First-principles data

compound; space group; theory; result
Li2V2Se3S; P3m1; r²SCAN shifted to the HSE06 gap; "static index of refraction (electronic only) 3.24; optical dielectric constant 10.5; real refractive index (589 nm) 3.41; static electronic birefringence 0.845; birefringence Δn at 589 nm 1.365; optical absorption edge at 1 μm⁻¹ (direct transitions only) 1.36 eV"
GdCu3Mn4O12; Im-3; r²SCAN+U; "N_5d(E_F) of Gd in states/(eV·Gd atom) 0.004; N_4f(E_F) of Gd in states/(eV·Gd atom) 0.003; N_3d(E_F) of Cu in states/(eV·Cu atom) 0.048; N_3d(E_F) of Mn in states/(eV·Mn atom) 0.38; N_2p(E_F) of O in states/(eV·O atom) 0.075"
K3MoO3(PO4); C2/m; r2SCAN; "single-crystal elastic constant C11 86.4 GPa; single-crystal elastic constant C12 21.5 GPa; single-crystal elastic constant C13 22.5 GPa; single-crystal elastic constant C22 66.0 GPa; single-crystal elastic constant C23 21.3 GPa; single-crystal elastic constant C33 69.4 GPa"
PtZnAl4; I41/amd; r2SCAN; volume 17.2 A^3/atom
La3AlVSe7; P63; r²SCAN+rVV10; "m* of holes parallel to the (001) plane 9.1 m₀; m_h* (∥ c) 1.3 m₀"
Tl2HgPdCl6; C2/m; r²SCAN+rVV10 shifted to the HSE06 gap; "optical absorption edge at 1 μm⁻¹ (direct transitions only) 2.84 eV; calculated absorption onset energy minus bandgap 0.17 eV; optical absorption edge at 10 μm⁻¹ (direct transitions only) 2.88 eV; direct-transition absorption coefficient α(589 nm) 0.00 per μm; ideal solar cell efficiency for a 0.5 μm thick absorber with direct absorption only 5.9 %"
Ti4GeN2; Cmcm; r2SCAN; ρλ figure of merit along the worst transport axis 35.8 ×10⁻¹⁶ Ω m²
HfZr4Rh; C2/m; r2SCAN; ΔE_f -0.25 eV/atom
C16H36N4NiO4P2S4; P-1; r²SCAN+rVV10; "minimum N–H interatomic distance 1.01 angstrom; minimum H–C interatomic distance 1.09 angstrom; minimum N–C interatomic distance 1.31 angstrom; minimum C–O interatomic distance 1.47 angstrom; minimum P–O interatomic distance 1.57 angstrom; minimum C–S interatomic distance 1.76 angstrom"
YAm2TaO6; P21/c; r2SCAN; volume 14.0 A^3/atom
Cs3Ag2MnBr9; P-3m1; r²SCAN+U+rVV10; volume 30.9 A^3/atom
SrAg2F8; I422; r2SCAN; "slope of E_g versus pressure -35.7 meV/GPa; calculated volumetric deformation potential of the energy gap 1.14 eV; calculated dE_g^dir/d ln V 0.75 eV; bulk modulus B 31.9 GPa"